When F<sub>O</sub> in C<sub>4</sub>H<sub>8</sub>Li<sub>2</sub>O<sub>8</sub> (space group P-1) (site 2i at 0.34 0.23 0.47, in equilibrium with the phases into which the crystal would decompose) is calculated with r²SCAN+rVV10 with HSE06 band edges, the formation energy with Fermi level in mid gap is 1.34 eV.

When K<sub>Ba</sub> in Ba<sub>2</sub>Si<sub>5</sub>N<sub>8</sub> (space group Pmn2<sub>1</sub>) (site 2a at 0 0.14 0.37, in the growth that favours it most) is calculated with r²SCAN with HSE06 band edges (remark: further charges may be stable), the formation energy with Fermi level at valence band top (charge 0) is 1.21 eV and the formation energy with Fermi level at valence band top (charge -1) is 2.09 eV.

When Ti<sub>Hf</sub>–Sr<sub>Hf</sub> in ordered Hf<sub>0.5</sub>Zr<sub>0.5</sub>O<sub>2</sub> (space group Pc) (an ordered alloy) is calculated with HSE06 (remark: shallow levels aren't counted), the lowest stable charge is -4 e.

We ran r²SCAN+rVV10 with HSE06 band edges on P<sub>S</sub> in bismuth disulfide (BiS<sub>2</sub>) (space group C2/m) (site 4i at 0.42 0 0.47) (remark: further charges may be stable) and found that its transition level above valence band (+3/+1) is 0.52 eV, its transition level below conduction band (+3/+1) is 1.17 eV, its transition level above valence band (+1/-1) is 0.55 eV and its transition level below conduction band (+1/-1) is 1.14 eV.

We ran r2SCAN on a (011) slab of SrBON (space group P2<sub>1</sub>/c) (terminated by SrN over SrO, from the bulk band edges) and found that its ionization energy is 3.8 eV.

When a (110) slab of CuBSe<sub>2</sub> (space group C2/m) (terminated by half a plane of Cu over B) is calculated with r2SCAN, the outer atoms move out from slab middle (Cu) is -1.92 Å.

We ran HSE06 on a (11-20) slab of trigonal tellurium (space group P3<sub>1</sub>21) (terminated by 2 Te over Te, from the bulk band edges) and found that its electron affinity is 4.2 eV. As measured, Te (P3121) has an electron affinity of 4.6 eV.

When neutral V<sub>Pt</sub> in cooperite (platinum monosulfide) (Pt-rich) is calculated with r2SCAN, the unrelaxed formation energy is 2.64 eV and the change of net moment is 0.0 μB.

We ran r²SCAN with HSE06 band edges on N<sub>O</sub> in CsK<sub>2</sub>Ho(PO<sub>4</sub>)<sub>2</sub> (space group P-3m1) (site 6i at 0.18 0.82 0.66) and found that its unpaired electrons (charge +1) is 2, its unpaired electrons (charge 0) is 1 and its unpaired electrons (charge -1) is 0.00.

We ran r2SCAN on a (100) slab of Zr<sub>6</sub>CON (space group P4<sub>2</sub>nm) (terminated by 3 Zr over CON) and found that its tensile surface stress averaged over directions is 4.6 N/m.

When the (100) surface of Pd2AuBi (space group Fm-3m) (ending in 2 Pd over AuBi) is calculated with r2SCAN, the work function is 4.7 eV.

We ran r²SCAN+rVV10 with HSE06 band edges on Ag<sub>As</sub> in K<sub>2</sub>AgAs<sub>3</sub>Se<sub>6</sub> (space group P2<sub>1</sub>/c) (site 4e at 0.28 0.09 0.66) and found that its zero phonon line (hole capture at charge -2) is 1.08 eV, its relaxation energy (hole capture at charge -2) is 0.20 eV, its mean phonon energy (hole capture at charge -2) is 16 meV, its lower bound on the Huang Rhys factor (hole capture at charge -2) is 12.4, its classical barrier to nonradiative capture (hole capture at charge -2) is 0.98 eV and its emission peak if radiative (hole capture at charge -2) is 0.88 eV.

We ran r²SCAN with HSE06 band edges on Zn<sub>i</sub> in ZnAl<sub>10</sub>O<sub>16</sub> (space group R3m) (in the growth that favours it most) (remark: further charges may be stable) and found that its formation energy with Fermi level in mid gap is 0.03 eV.

When a (110) slab of Zn<sub>2</sub>Ge<sub>3</sub>O<sub>8</sub> (space group P4<sub>3</sub>32) (terminated by half a plane of Ge<sub>2</sub>O<sub>4</sub> over 2 O) is calculated with r2SCAN, the outer atoms move out from slab middle (Ge) is -0.18 Å.

We ran HSE06 on a (011) slab of CsTbSiS<sub>4</sub> (space group P2<sub>1</sub>2<sub>1</sub>2<sub>1</sub>) (terminated by S (out of 3 S) over half a plane of Tb, S, Si, 2 S (out of 3 S) and Cs, from the bulk band edges) (remark: 4f levels left out) and found that its electron affinity is 2.5 eV.

We ran r²SCAN+rVV10 with HSE06 band edges on Se<sub>S</sub> in Sb<sub>2</sub>AsS<sub>2</sub> (space group C2/m) (site 4i at 0.2 0 0.74, in the growth that favours it most) and found that its formation energy with Fermi level at valence band top (charge 0) is 0.00 eV.

When S<sub>F</sub> in Na<sub>5</sub>Pr<sub>4</sub>Si<sub>4</sub>O<sub>16</sub>F (space group I-4) is calculated with r²SCAN with HSE06 band edges (remark: further charges may be stable; 4f levels left out), the transition level above valence band (+3/+1) is 1.50 eV, the transition level below conduction band (+3/+1) is 4.74 eV, the transition level above valence band (+1/-1) is 2.29 eV and the transition level below conduction band (+1/-1) is 3.95 eV.

When S vacancy in Cd4Te3S (space group Pmm2) (in the growth that favours it most) is calculated with r²SCAN+rVV10 with HSE06 band edges, the formation energy with Fermi level in mid gap is 1.26 eV.

When Sb<sub>Sn</sub> in Ag<sub>2</sub>SnSeS<sub>2</sub> (space group Cmc2<sub>1</sub>) is calculated with r²SCAN+rVV10 with HSE06 band edges, the transition level above valence band (+1/0) is 0.53 eV, the transition level below conduction band (+1/0) is 0.51 eV, the transition level above valence band (0/-1) is 0.55 eV and the transition level below conduction band (0/-1) is 0.49 eV.

We ran r²SCAN+rVV10 on a (110) slab of lanthanum chromium triantimonide (LaCrSb<sub>3</sub>) (space group Pbcm) (terminated by La over Sb, 2 Sb, Sb and La) and found that its work function is 4.1 eV.

We ran r2SCAN on a (010) slab of Aurivillius-phase Bi<sub>2</sub>W<sub>2</sub>O<sub>9</sub> (space group Pbcn) (terminated by 2 O over 4 O, from the bulk band edges) and found that its electron affinity is 4.7 eV.

We ran r2SCAN on neutral V<sub>O</sub> in titanium niobium oxide (TiNb<sub>2</sub>O<sub>7</sub>) (space group Cm) (site 2a at 0.5 0 -0.0, O-rich) (remark: Another defect let the crystal relax to a form that is 3 meV per atom lower, so the crystal is unstable at 0 K, and these numbers are for the undistorted form) and found that its formation energy is 1.9 eV.

When La<sub>Sr</sub> in SrMg<sub>2</sub>Bi<sub>2</sub> (space group P-3m1) (in the growth that favours it most) is calculated with r²SCAN+rVV10 with HSE06 band edges, the formation energy with Fermi level at valence band top (charge +1) is -0.76 eV and the formation energy with Fermi level at valence band top (charge 0) is 0.36 eV.

When a (001) slab of MnAlCrO<sub>4</sub> spinel (space group Imma) (terminated by half a plane of Mn over 2 O and 2 Al, from the bulk band edges) is calculated with HSE06, the electron affinity is 2.1 eV.